Calculated properties

Within rev-vdW-DF2, Ru(C(CH2CH2)CHCHCHCHCH)(CH2CHCHCH2) (with cyclic C(CH2CH2)CHCHCHCHCH) adsorbed on the Ru(10-15) slab (remark: a bond is so stretched that an adsorbate may be little more than its pieces; some starts fell apart, so it may be short-lived) is found to have a q_ads (Bader) of -0.76 e, a change in work function due to adsorption of one adsorbate per 1.69 nm² of -0.84 eV and an ω_max of the adsorbate (harmonic) of 3096 cm^-1.
Within r2SCAN+rVV10 on rev-vdW-DF2 geometries, an ordered monolayer of the thiol C8H18S (R-SH → RS* + ½ H2, R = octyl) on clean Ag(111) (areal density 4.63 nm⁻², 1-molecule supercell) (remark: not checked against measurements) is found to have a work function Φ of the uncoated substrate of 4.53 eV.
the Ru_Cu defect 2.1 Å below the Cu(111) surface was studied in r2SCAN+rVV10 on rescaled rev-vdW-DF2 geometries (remark: the same calculation in rev-vdW-DF2 missed its lab check on pure metals), where its formation energy of substitutional Ru on the Cu site (referenced to the elemental solids) equals 1.18 eV and its energy of the impurity at this site relative to the same kind of site 4.1 Å deep (negative means more stable here) equals 0.18 eV.
Within r²SCAN, tetragonal P42/nmc Hf0.5Zr0.5O2 with Ca substituting 3.12% of the cation sites and charge-compensating vacancies on 1.56% of the O sites (lattice-matched to the polar phase's (001) plane under 0% biaxial strain, own minimum-energy orientation, cation disorder from a single Zr16Hf15CaO63 SQS) (remark: the same calculation in r2SCAN+rVV10 missed its lab check) is found to have a ΔE relative to the polar Pca2_1 film of 44.6 meV per formula unit.
Within HSE, the (B_Si + Si_N) complex in beta-Si3N4 (P63/m) (lowest-energy structure taken separately for each charge) (remark: not checked against measurements) is found to have a relaxation volume for q = +1, E_F at the VBM of 6.3 Å³ and a relaxation volume of the defect with charge +1, electron chemical potential at the CBM of 8.6 Å³.
Within DD-r2SCAN, Re_Si in alpha-quartz SiO2 (net spin moment: 1 μB for charge 0, 2 μB for charge -1, metastable defect configuration for charge -1) (remark: a lower electronic state was found; such values missed their lab check) is found to have a vertical transition energy for radiative electron capture, initial charge state 0 of 1.64 eV, a vertical excitation energy from the defect level to the CBM, initial charge state -1 of 4.66 eV, a vertical transition energy for radiative hole capture, initial charge state -1 of 5.92 eV and an optical ionization energy (vertical) for hole detrapping from charge 0 of 8.94 eV.
MoO2Cl2 adsorbed on bare Si0.5Ge0.5(100), with buckled dimers (p(2×2)) (coverage 0.82 per nm², reacted: split into MoO2Cl (on Ge and Si) and Cl (on Si), 1 Mo-Cl bond opened) was studied in rev-vdW-DF2//r2SCAN+rVV10 (remark: the same calculation in r2SCAN+rVV10 missed its lab check; one random arrangement of the alloy; other products may be lower), where its energy of reactive adsorption from the gas phase, negative for exothermic adsorption equals -2.62 eV.
Within HSE06 on r2SCAN geometries, an H atom (of a hydroxyl; nearest O at 0.980 and 1.93 Å; its O has In at 2.11 Å (which has 6 O), In at 2.14 Å (6 O)) at interstitial H (charge +1; as a hydroxyl; nearest metals In at 2.6 Å, Zn at 2.6 Å, In at 2.6 Å, Ga at 2.7 Å and Zn at 2.9 Å) in a-InGaZnO4 (cooling rate 3 K/ps) (remark: such values missed their lab check, which had only other elements; a learned potential made the glass; includes a lasting rearrangement of the glass) is found to have a quadrupolar coupling C_Q(²H) of 0.248 MHz and an asymmetry parameter of the nuclear quadrupole interaction of 0.10.
Within ωB97X-D3(BJ), gaseous Ir(C2H4)2⁺ (singlet, cation of: bis(ethylene)iridium) (remark: a ground state's spin is unsure; the ion may have a lower form) is found to have a zero-point energy correction of 2.987 eV.
gaseous W(CO)(PH3)⁺ (sextet, cation of: carbonyl(phosphine)tungsten) was studied in PBE0-D3(BJ)//ωB97X-D3(BJ) (remark: the doublet is spin-contaminated, so the true gap may differ much), where its ΔE_el(S = 5/2 → S = 1/2) equals 0.73 eV.
Cr_Zr in m-ZrO2 (M_tot = 2 μ_B at q = 0, M_tot = 3 μ_B at q = -1) was studied in DD-r2SCAN, where its configuration-coordinate difference ΔQ between the q = 0 and q = -1 equilibrium geometries equals 2.06 amu^½ Å and its ΔR_max between charge states 0 and -1 equals 0.14 angstrom.
the (210) surface of antipolar orthorhombic (Pbca) Hf0.5Zr0.5O2 (long axis a, with water at a chemical potential of -1.5 eV from a free molecule's energy at 0 K, lowest termination found) was studied in r2SCAN+rVV10 (remark: not checked against measurements), where its surface energy equals 1.97 J/m² and its water coverage equals 0 H2O per nm².
C_i in 2H-WSe2 was studied in r2SCAN+rVV10 with HSE06 band edges (remark: a lower state may be missing), where its (0/1-) thermodynamic transition level above the valence band edge equals 0.75 eV, its (0/1-) thermodynamic transition level below the conduction band edge equals 0.75 eV, its (1-/2-) thermodynamic transition level above the valence band edge equals 1.10 eV and its (1-/2-) thermodynamic transition level below the conduction band edge equals 0.40 eV.
Within rev-vdW-DF2, acac adsorbed on Ir(211) (acac: acetylacetonate) (remark: this method missed its lab check) is found to have an energy of formation from CH4(g), H2O(g) and H2(g) of 3.18 eV.
Randomly placed Nb vacancies in Al3Nb (I4/mmm) (D022 structure, 3.1 per 100 lattice sites, or 12% of the Nb sites) was studied in GGA-PBEsol, where its electronic density of states at the Fermi energy, N(E_F) equals 0.19 states/(eV atom).
the gas-phase dissociative electron attachment e⁻ + Zr(NH2)2(NMe2) → Zr(NH2)2⁻ + NMe2 was studied in ωB97M-V//ωB97X-D3(BJ) (remark: not checked against measurements), where its reaction threshold energy from thermochemistry at 0 K equals 3.46 eV.